Calculated properties

Q: What does HSE06 give for N on O's site with added F near the interface of amorphous SiO2 on amorphous InGaZnO4 (3.0 Å into the amorphous InGaZnO4 from interface 1) (remark: one site in one model; a metastable level; the glass itself may hold the carrier; its depth differs with its charge; this method missed its lab check)?
A: The Et − Ev (-1/-2), a-InGaZnO₄ is 1.74 eV.

Task: estimate the TASK result for Cu on Ga's site with added H near the interface of amorphous Al2O3 on amorphous InGaZnO4 (1.9 Å into the amorphous InGaZnO4 from interface 1) (remark: one site in one model; one charge is only metastable; the glass itself may hold the carrier; includes a wider rearrangement of the stack; its depth differs with its charge; not checked against measurements).
Answer: Et − Ev (+2/+1), a-InGaZnO₄ -0.85 eV